DFT results

niobium gallium carbide MAX phase (P6₃/mmc), (112̄0) in-plane biaxial strain of +2.4%
functional: r²SCAN+D3(BJ)-ATM
DOS within ~0.2 eV of EF: 0.432 states/eV per atom
elastic strain energy: 18.02 meV/atom
average in-plane stress (σxx + σyy)/2 (tensile > 0): 8.172 GPa

Mo₄Ir₃Pt (Cmm2)
functional: DFT-HSE06
DOS within ~0.2 eV of EF: 0.479 states/eV per atom